Computed values

[optB88-vdW//r2SCAN+rVV10] aminated monoclinic HfO₂(001) surface with 3.8 NH₂ and 3.8 OH groups per nm² (all in bridging sites), MoO2Cl2 adsorbed, 1.06 nm² cell (remark: not checked against measurements; the slab has a lower form): molecular adsorption energy (negative if bound) = -1.68 eV
[optB88-vdW//r2SCAN+rVV10] bare W(110), bis(ethylcyclopentadienyl)ruthenium adsorbed on a full inhibitor layer of aniline (bound by aniline → C6H6N* + ½ H2; 2.7 per nm²), less one molecule per cell,, 1.48 nm² cell (remark: not checked against measurements): molecular adsorption energy (negative if bound) = -1.18 eV
[rev-vdW-DF2//r2SCAN+rVV10] a-SiO₂ (4.1 OH/nm²), tetrakis(dimethylamido)molybdenum adsorbed on a full inhibitor layer of bis(dimethylamino)dimethylsilane (bound by SiMe2(NMe2)2 + H* → SiC4H12N* + C2H7N; 2.1 per nm²), 1.45 nm² cell (remark: not checked against measurements; one patch of a glass that a learned potential made; the slab has a lower form): molecular adsorption energy (negative if bound) = -0.55 eV
[RPBE//r2SCAN+rVV10] clean Cu(111), H2 adsorbed on a full inhibitor layer of CF3COOH (bound by CF3COOH → C2O2F3* + ½ H2; 6.1 per nm²), 1.48 nm² cell (remark: r2SCAN+rVV10 missed its lab check on layers' densities and losses): molecular adsorption energy (negative if bound) = 0.58 eV
[rev-vdW-DF2//r2SCAN+rVV10] TiN (100), bare, tricarbonyl(trimethylenemethane)ruthenium adsorbed on a full inhibitor layer of 1,3-diisopropylimidazol-2-ylidene (bound by IiPr → C9H15N2* + ½ H2; 1.7 per nm²), 1.78 nm² cell (remark: not checked against measurements; its electronic state is in doubt): molecular adsorption energy (negative if bound) = -0.67 eV
[optB88-vdW//r2SCAN+rVV10] bare Ru(0001), tris(acetylacetonato)ruthenium adsorbed on a full inhibitor layer of aniline (bound by aniline → C6H6N* + ½ H2; 1.9 per nm²), 1.57 nm² cell (remark: not checked against measurements; it binds more strongly between the inhibitors): molecular adsorption energy (negative if bound) = -1.26 eV
[HSE06-D3(BJ)//r2SCAN+rVV10] amorphous Al2O3 with 7.2 F per nm², HfCl4 adsorbed on a full inhibitor layer of (dimethylamino)trimethylsilane (bound by SiMe3(NMe2) → SiMe3(NMe2)*; 0.9 per nm²), 1.11 nm² cell (remark: not checked against measurements; includes a rearrangement of the surface; one patch of a glass that a learned potential made; the slab has a lower form): molecular adsorption energy (negative if bound) = -1.50 eV
[rev-vdW-DF2//r2SCAN+rVV10] amorphous Si₃N₄ with 4.3 NH₂ and 4.3 NH per 100 Å² of surface, HfCl4 adsorbed on a full inhibitor layer of octylphosphonic acid (bound by OctPO3H2 + NH2* → PC8H18O3* + NH3; 4.3 per nm²), 1.16 nm² cell (remark: not checked against measurements; one patch of a glass that a learned potential made; the slab has a lower form): molecular adsorption energy (negative if bound) = -0.32 eV